Calculated properties

compound & symmetry & case & theory & result \\
\hline
orthorhombic AlBe$_{2}$AsSe$_{2}$ & Pmn2$_{1}$ & - & r2SCAN+rVV10 & ΔH$_{f}$ -0.78 eV per atom \\
monoclinic GeSeS & Cc & - & DD-RSH-CAM with spin-orbit coupling & theoretical bandgap 3.70 eV \\
tetragonal Al$_{2}$Ga$_{2}$K & I4/mmm & - & DFT-r2SCAN & ΔH$_{f}$ -0.15 eV per atom \\
KIn4 & I4/mmm & - & DFT-PBEsol & resistivity ρ at 300 K 20.2 uOhm cm \\
cubic NiLi$_{2}$Ge & F$\bar{4}$3m & wavelength: 633, thickness: 10 & PBEsol, from the optical spectrum & intraband plasma frequency 6.79 eV \\
monoclinic Cd$_{2}$SbP$_{2}$I & C2/c & - & r2SCAN+rVV10 & lowest zone-centre optical mode frequency 32 cm-1; top of the phonon spectrum at Γ with the LO–TO correction applied 458 cm-1; average frequency of the IR-active modes 71 cm-1 \\
orthorhombic BiIBrCl & Pnma & - & r2SCAN+D3 & ΔH$_{f}$ -0.81 eV per atom \\
trigonal CdAgTlSe$_{2}$ & P3m1 & - & an optimally tuned hybrid (PBE-based, with a spin-orbit correction) & theoretical direct–fundamental bandgap difference (optimally tuned hybrid functional) 0.05 eV \\
rhombohedral PtCuTe$_{3}$ & R3m & - & DFT-PBE & average volume per atom 26.2 Å³ per atom \\
hexagonal Os$_{3}$Sc$_{2}$Si & P6$_{3}$/mmc & - & DFT-r2SCAN & theoretical bandgap 0.00 eV \\
rhombohedral K$_{6}$HCl$_{3}$ & R3m & - & r2SCAN+rVV10 & magnetic moment 0.00 μ_B/atom \\
tetragonal TiSiTe & P4/nmm & - & r2SCAN+rVV10 & average volume per atom 20.1 Å³ per atom \\